First-principles data

DD-PBE0 on HSE06 geometries run on sapphire (Al₂O₃), C–N defect pair (C_{O}–N_{O}), charge +2, spin 1/2, about C1 symmetry, nucleus: Al with 4 O at 1.78 to 2.06 Å, 1 N at 1.97 Å and 1 C at 2.14 Å, 2.14 Å from the atom with the most spin finished: quadrupole coupling eQVzz/h of ²⁷Al = -7.72 MHz, net spin on the atom (in its Voronoi cell) = 0.038 electrons
r²SCAN on HSE06 geometries run on wurtzite AlN, O-on-N substitution, charge 0, spin 1/2, about Cs symmetry, nucleus: Al with 4 N at 1.87 to 1.91 Å, 3.11 Å from the atom with the most spin, mean of 2 alike (remark: this charge is never the stable one) finished: quadrupole coupling eQVzz/h of ²⁷Al = 1.93 MHz, net spin on the atom (in its Voronoi cell) = 0.011 electrons